{"compound": "Mn5 cluster adsorbed on the bare TiN(111) surface with Ti termination", "system": "adsorbed without reacting with the surface", "method": "RPBE", "remark": "the same calculation in r2SCAN+rVV10 missed its lab check; the slab's magnetism may be an artefact", "energy of the heaped or upright form less the flat-lying form [eV]": 0.88}
{"compound": "antipolar orthorhombic (Pbca) HfO2 with Y on 12.5% of the cation sites and F on 6.25% of the anion sites", "system": "stress-free, one quasi-random Hf28Y4O60F4 cell", "method": "HSE06 on r²SCAN+rVV10 geometries", "remark": "not checked against measurements", "energy relative to the polar Pca21 phase [meV per formula unit]": -11.2}
{"compound": "short-circuited SrVO3(001)/ZrO2(001)/SrVO3(001) capacitor with a polar Pca2_1 film and SrO-terminated electrodes", "system": "8 cation planes thick, cubic perovskite SrVO3 strained to fit the film, abrupt single-domain model, polarization counted from cubic fluorite, planes counted from the interface that the polarization points away from", "method": "r²SCAN+rVV10", "remark": "not checked against measurements; the electrode is strained by up to 6.3%", "density of states at the Fermi level in cation plane 1 [per eV per cation]": 0.0015, "density of states at the Fermi level in cation plane 2 [per eV per cation]": 5.4e-05, "density of states at the Fermi level in cation plane 3 [per eV per cation]": 3.3e-06, "density of states at the Fermi level in cation plane 4 [per eV per cation]": 5e-07, "density of states at the Fermi level in cation plane 5 [per eV per cation]": 3.3e-06, "density of states at the Fermi level in cation plane 6 [per eV per cation]": 4.5e-05}
{"compound": "polar orthorhombic (Pca21) HfO2 with Ti on 18.8% of the cation sites", "system": "stress-free, one quasi-random Hf26Ti6O64 cell, uniform polarization reversal through the tetragonal structure", "method": "r²SCAN", "remark": "not checked against measurements; the tetragonal structure is distorted", "switching barrier [meV per formula unit]": 51.5, "energy of the reversed state relative to the start, with the dopants left in place [meV per formula unit]": -1.6, "spontaneous polarization (half the charge switched along c) [μC/cm²]": 47.5}
{"compound": "gas-phase reaction IrI3 → IrI2 + I", "method": "a collision-limit estimate on r²SCAN-D4//PBE0-D3(BJ) with Lindemann falloff", "remark": "not checked against measurements; a ground state's spin is unsure; spin-orbit coupling is treated only roughly", "log10 of an upper bound on the rate constant in s⁻¹ (300 °C, in 100 Pa of N2)": -4.0}
{"compound": "electron-attachment-induced fragmentation of vapor-phase SnF(OH) into Sn(OH)⁻ and neutral F", "method": "r²SCAN-D4//ωB97X-D3(BJ)", "remark": "not checked against measurements", "thermochemical threshold energy at 0 K [eV]": 4.37}
{"compound": "organosilicate glass (SiCOH) with two methyl groups to three Si (modelled as Si27C18O45H54)", "system": "reaction Si-CH3 + HCl → Si-Cl + CH4 of one molecule with one Si-CH3 bond, at one 1.84 Å bond picked for a low transition state, with the attacked Si bonded to 3 O and 1 C, and the leaving C to 3 H and 1 Si at angles of 109°, 112° and 112° to the bond", "method": "r²SCAN on r²SCAN+rVV10 geometries", "remark": "not checked against measurements; the glass is a bond-switching model", "energy of the molecule beside the bond before it reacts (relative to the free gas and the empty glass) [eV]": -0.15}
{"compound": "elemental rhodium (Rh)", "space_group": "Fm-3m", "system": "B step (close-packed, with a triangular microfacet) on the (111) surface, obtained from the unreconstructed stepped (775) surface with single-layer steps and 14.6 Å terraces", "method": "r²SCAN+rVV10 on rescaled PBEsol geometries", "remark": "this method missed its lab check; run without spin, though a magnetic state lies lower", "step formation energy per period [meV]": 512, "step formation energy per length [meV/Å]": 190.8}